Simulation summary

Task: estimate the r2SCAN meta-GGA result for the Hg2ZnTe3(010) surface (Cc).
Answer: surface energy σ 0.19 J m-2

Q: What does r2SCAN meta-GGA give for the SiCCl3F3(100) surface (P21/c)?
A: The surface energy σ is 0.01 J m-2.

Q: What does r²SCAN+rVV10 give for the NdAg3Te3(11-26) surface (R-3)?
A: The surface energy σ is 0.51 J m-2.

Task: estimate the r2SCAN meta-GGA result for the (101) surface of Dy3Sc2S7 (C2/m).
Answer: surface energy σ 0.69 J m-2

Task: estimate the r2SCAN meta-GGA result for the Tl7AgTi8W8O40F8(100) surface (Cm) (remark: perhaps lowered by a distortion).
Answer: surface energy σ 0.70 J m-2

Task: estimate the r²SCAN+rVV10 result for the (010) surface of K2Cu2ZrTe4 (Fmm2).
Answer: surface energy σ 0.29 J m-2

Task: estimate the r2SCAN meta-GGA result for the Y2Ni2Cu(013) surface (Immm) (spin polarization neglected).
Answer: surface energy σ 1.31 J m-2

Task: estimate the r2SCAN meta-GGA result for the Pd2SnSb(10-12) surface (P-6m2).
Answer: surface energy σ 1.00 J m-2

Q: What does r²SCAN+rVV10 give for the (0001) surface of SrBi2Te4 (R-3m)?
A: The surface energy σ is 0.15 J m-2.

Q: What does r2SCAN meta-GGA give for the BiMgO3(0001) surface (R3)?
A: The surface energy σ is 0.58 J m-2.

Q: What does r2SCAN meta-GGA give for the CuZr15O32(100) surface (P1) (remark: perhaps lowered by a distortion)?
A: The surface energy σ is 1.33 J m-2.

Task: estimate the GGA-PBEsol result for the (101) surface of La3Si (Pnma).
Answer: surface energy σ 0.94 J m-2